melt-quenched amorphous InGaZnO$_{4}$ (quench rate 270 K/ps), O atom (bonded to 2 In, 1 Ga and 2 Zn; to 2 In, 1 Ga and 1 Zn without the defect; 3.22 Å from the defect) at interstitial H (charge -1; as H on metal; nearest metals Zn at 1.6 Å, Zn at 1.8 Å, In at 2.7 Å, Zn at 3.2 Å and Zn at 3.6 Å) / r2SCAN (remark: such values missed their lab check; a learned potential made the glass; the structure isn't a minimum in HSE06; usually not the lowest form at this charge) / ¹⁷O NMR quadrupolar coupling parameter C_Q: 2.63 MHz / asymmetry η$_{Q}$ of the quadrupole coupling tensor: 0.40